DFT results

Crystal	Symmetry	Case	Method	Remark	Isotropic hyperfine interaction with the ²⁹Si nucleus [MHz]	²⁹Si anisotropic hyperfine parameter b (with A∥ = a + 2b) [MHz]
diamond cubic silicon	Fd-3m	Au_Si–Al_Si pair, charge +1, spin 1/2, about Cs symmetry, nucleus: Si with 4 Si at 2.33 to 2.36 Å, 6.17 Å from the atom with the most spin, mean of 2 alike	PBEsol on HSE06 geometries	the isotropic part lacks core polarization	-6.57	-3.40